NHN adsorbed on the N/Ti termination of TiN(100)
functional: rev-vdW-DF2
remark: this method missed its lab check
ΔE<sub>f</sub> [NH<sub>3</sub>(g)/H<sub>2</sub>(g) reference]: 1.89 eV

alpha-quartz SiO<sub>2</sub>, F<sub>O</sub>–C<sub>Si</sub> center, charge -1
functional: DFT (r2SCAN)
remark: such values missed their lab check; the frozen core may make Si's shifts 10 to 20% too large
initial-state Si 2p core-level binding energy shift relative to the pristine crystal for an atom 1.3 Å from the defect center: -0.81 eV
initial-state Si 2p core-level binding energy shift relative to the pristine crystal for an atom 2.9 Å from the defect center: -0.59 eV
initial-state Si 2p core-level binding energy shift relative to the pristine crystal for an atom 3.5 Å from the defect center: -0.76 eV
initial-state Si 2p core-level binding energy shift relative to the pristine crystal for an atom 3.6 Å from the defect center: -0.86 eV
initial-state Si 2p core-level binding energy shift relative to the pristine crystal for an atom 3.9 Å from the defect center: -0.65 eV
initial-state Si 2p core-level binding energy shift relative to the pristine crystal for an atom 4.2 Å from the defect center: -1.00 eV

wurtzite GaN alloyed with Be at 4.17% of the metal sites and O at 4.17% of the non-metal sites, stress-free, one quasi-random Ga46Be2N46O2 cell
functional: r²SCAN+rVV10
effective CN of O: 3.7
mean interatomic distance from O to its bonded neighbors: 1.987 angstrom

reaction Ru(cymene)(chd)* → Ru(cymene)* + chd* on Ru(0001), chd: 1,3-cyclohexadiene, cymene: p-cymene
functional: optB88-vdW//rev-vdW-DF2
remark: the same calculation in rev-vdW-DF2 missed its lab check; the path may rise further; only an estimate, as no saddle converged
intrinsic activation energy of the surface step, from the adsorbed reactant: 1.08 eV
transition-state energy relative to the gas-phase reactant: -0.68 eV

fcc Co, Ta<sub>Co</sub>
functional: DFT (PBEsol)
local magnetic moment on the solute atom: -0.3 Bohr magnetons
ΔM<sub>tot</sub> (defective minus pristine cell): -5.8 Bohr magnetons

antipolar orthorhombic (Pbca) Hf0.5Zr0.5O2 with Ca on 3.12% of the cation sites and compensating vacancies on 1.56% of the O sites, clamped to the polar phase's (001) plane at 0% biaxial strain, in its own lowest orientation, one quasi-random Zr16Hf15CaO63 cell
functional: HSE06 on r²SCAN+rVV10 geometries
remark: not checked against measurements
energy relative to the polar orthorhombic Pca2_1 film: -8.6 meV per formula unit

reaction MoHCp(CO)3* → MoH(cyclo[CCHCHCHCH])(CO)3* + H* on Mo(110)
functional: r²SCAN+rVV10//rev-vdW-DF2
remark: this method puts whole depositions too far uphill
reaction energy at infinite separation of the adsorbed species: -0.10 eV

reaction [Ge(OH)<sub>4</sub>] + C<sub>2</sub>H<sub>4</sub>O<sub>3</sub> ⇌ [Ge(C<sub>2</sub>H<sub>2</sub>O<sub>3</sub>)(OH)<sub>2</sub>(H<sub>2</sub>O)] + H<sub>2</sub>O in aqueous solution, ligand, in any protonation state: glycolate
functional: DLPNO-CCSD(T)/CBS//B3LYP-D4 plus ωB97M-V/SMD solvation with no outer waters
remark: not checked against measurements, and ωB97M-V/SMD's mean absolute error on binding constants is 8.1 log units
log_10 K (25 °C): -1.7

SiMe3(NMe2) adsorbed on amorphous HfO2 with 6.7 OH per nm², coverage 0.84 per nm², intact
functional: rev-vdW-DF2//r²SCAN+rVV10
remark: not checked against measurements; one small patch, and a learned potential made the glass
electronic adsorption energy ΔE<sub>ads</sub>, exothermic negative: -0.92 eV

reaction 3 Rh(C2H4)2Cp(g) + 4 SiH3CH3(g) → Rh3Si4(s) + 3 CpH(g) + 8 C2H4(g) + 13/2 H2(g)
functional: optB88-vdW//rev-vdW-DF2
remark: this method missed its lab check, putting depositions too far uphill
electronic contribution to the reaction energy: -0.63 eV
Gibbs free energy of reaction at 200 °C and 1 bar partial pressure of each gas: -7.85 eV
Gibbs free energy of reaction at 300 °C and 1 bar partial pressure of each gas: -9.21 eV
Gibbs free energy of reaction at 400 °C and 1 bar partial pressure of each gas: -10.56 eV

Cl-atom loss on electron ionization of gaseous CFCl<sub>2</sub>I (products: CFClI⁺ + Cl + 2 e⁻)
functional: B2GP-PLYP-D3(BJ)//ωB97X-D3(BJ)
remark: this method's mean absolute error is over its lab check's limit
thermochemical onset at 0 K: 10.91 eV

V_O near the GeO<sub>2</sub>/Ge(001) interface, 3.5 Å into the amorphous GeO2 from interface 2, at a site bonded to 2 Ge
functional: hybrid DFT (HSE06)
remark: one site in one model; one charge is only metastable; this method missed its lab check; includes rebonding
mass-weighted displacement ΔQ between charge states +2 and +1: 13.7 amu^½ Å

amorphous-phase Ga<sub>2</sub>O<sub>3</sub>, O atom (bonded to 3 Ga; 2.68 Å from the defect) (the lower in coupling of 2 such) at an O vacancy holding one H (charge -1; as H on metal; the missing O was bonded to 3 Ga; nearest metals Ga at 1.6 Å, Ga at 1.6 Å, Ga at 2.1 Å, Ga at 3.3 Å and Ga at 3.4 Å)
functional: DFT (r2SCAN)
remark: such values missed their lab check; a learned potential made the glass; metals trap two of the electrons, and in HSE06 such forms are almost never as stable as charge +1
C_Q(¹⁷O): 4.57 MHz
EFG asymmetry parameter η: 0.85

gas-phase reaction SbH2(NCO) → SbH2 + NCO
functional: a collision-limit estimate on ωB97M-V//PBE0-D3(BJ)
remark: not checked against measurements
log10 of the upper limit to the high-pressure-limit rate constant (s⁻¹) at 200 °C: -16.2
log10 of the upper limit to the high-pressure-limit rate constant (s⁻¹) at 300 °C: -10.3
log10 of the upper limit to the high-pressure-limit rate constant (s⁻¹) at 400 °C: -6.2

gas-phase reaction SiCl3(CH2CH2CH3) + cyclo[OSiH2OSiH2OSiH2OSiH2] → SiCl2(CH2CH2CH3)(OSiH2OSiH2OSiH2OSiH2Cl), second reactant: a molecular model of a siloxane ring of four Si; surface modeled: silica
functional: ωB97X-D3(BJ)
Hirshfeld charge on the less positive Si at the reaction site in the product: 0.41 e
Hirshfeld charge on the more positive Si at the reaction site in the product: 0.43 e

iron–niobium neutral-atom pair in isolation, lowest electronic state found, classical scattering by the repulsive part of the potential, by centre-of-mass energy
functional: scalar-relativistic PBE0
remark: not checked against measurements
diffusion cross section at 100 eV: 3.50 Å²
diffusion cross section at 300 eV: 2.30 Å²
diffusion cross section at 1000 eV: 1.34 Å²
diffusion cross section at 3000 eV: 0.706 Å²